{"compound": "model SiOCH: methylated a-SiO2, 2.8 Si-CH3 nm⁻², 1.4 OH nm⁻²", "system": "reaction PhSH → SPh* + H* (by S-H scission, opening one of the surface's Si-O bonds; PhSH = benzenethiol), supercell area 1.45 nm², p_gas = 10 Pa", "method": "transition-state theory on r2SCAN+rVV10", "remark": "this method missed its lab check on sticking probabilities; one patch of a glass that a learned potential made; the saddle may be that of another motion; the slab may have a lower form; with estimated vibrations", "log10 of the net rate per site in s⁻¹ at 150 °C, ignoring competing reactions": -19.1, "log10 of the net rate per site in s⁻¹ at 250 °C, ignoring competing reactions": -15.6, "log10 of the net rate per site in s⁻¹ at 350 °C, ignoring competing reactions": -13.3, "log10 of the net rate per site in s⁻¹ at 450 °C, ignoring competing reactions": -11.6}
{"compound": "amorphous Si3N4 with 4.3 NH2 and 4.3 NH per nm²", "system": "reaction N-H* + Hf(NMe2)4 → N-Hf(NMe2)3* + HNMe2 (Hf(NMe2)4 = tetrakis(dimethylamido)hafnium) at a full inhibitor layer of pivalic acid (bound by tBuCOOH + NH2* → C5H9O2* + NH3; 3.4 per nm²), 1.16 nm² cell, gas at 10 Pa", "method": "transition-state theory on r2SCAN+rVV10", "remark": "not checked against measurements; from a constrained structure, not a true saddle; its edge-sharing tetrahedra may be unusually reactive; one patch of a glass that a learned potential made; the final products' energy is unknown; the slab has a lower form; with estimated vibrations", "log10 of the net rate per site in s⁻¹ at 150 °C, ignoring competing reactions": -108.4, "log10 of the net rate per site in s⁻¹ at 250 °C, ignoring competing reactions": -89.0, "log10 of the net rate per site in s⁻¹ at 350 °C, ignoring competing reactions": -75.7}